Simulation summary

1. RbKPS4 (space group P21/m): r²SCAN+rVV10 E_form -0.88 eV atom⁻¹
2. hexagonal YScZn2Sn2 (space group #194): DFT-r2SCAN Vzz at the Y nucleus 0.36 ×10²¹ V/m², asymmetry parameter η of the Y EFG tensor 0.00, Vzz at the Sc nucleus 0.13 ×10²¹ V/m², asymmetry parameter η of the Sc EFG tensor 0.00, magnitude of e²qQ/h at the Sc site 0.682 MHz, highest Sc NQR frequency 0.146 MHz
3. orthorhombic RbPuBr3 (space group #62): r²SCAN+U mean Bader charge on rubidium atoms 0.85 e, mean Bader charge on plutonium atoms 1.51 e, mean Bader charge on bromine atoms -0.79 e
4. orthorhombic Y5Cr2C7 (space group #65): DFT-r2SCAN plasma frequency 2.34 eV, root-mean-square Fermi velocity 3.18 ×10⁵ m/s, ρ0λ product 31.6 ×10⁻¹⁶ Ω m², plasma frequency along the direction where it is lowest 0.51 eV, max. plasma freq. 3.16 eV, ρλ along the most favorable axis 18.5 ×10⁻¹⁶ Ω m²
5. rhombohedral Y3HfAl8 (space group #160): DFT-r2SCAN ε2^inter(3 eV) 16, ε2^inter(5 eV) 8.0
6. tetragonal Sc3InGa2 (space group #123): DFT-r2SCAN plasma frequency 3.55 eV, root-mean-square Fermi velocity 4.10 ×10⁵ m/s, ρ0λ product 18.0 ×10⁻¹⁶ Ω m², plasma frequency along the direction where it is lowest 2.73 eV, max. plasma freq. 3.89 eV, ρλ along the most favorable axis 15.1 ×10⁻¹⁶ Ω m²
7. tetragonal CrRhPd2 (space group #123): DFT-r2SCAN plasma frequency 5.26 eV, root-mean-square Fermi velocity 3.53 ×10⁵ m/s, ρ0λ product 6.80 ×10⁻¹⁶ Ω m², plasma frequency along the direction where it is lowest 5.15 eV, max. plasma freq. 5.48 eV, ρλ along the most favorable axis 6.21 ×10⁻¹⁶ Ω m²
8. C4H4N2NiO10V4 (space group Cmcm): r²SCAN+rVV10 Vzz at the Ni nucleus -5.73 ×10²¹ V/m², asymmetry parameter η of the Ni EFG tensor 0.06, magnitude of e²qQ/h at the Ni site 22.4 MHz, highest Ni NQR frequency 11.2 MHz, Vzz at the V nucleus 6.17 ×10²¹ V/m², asymmetry parameter η of the V EFG tensor 0.33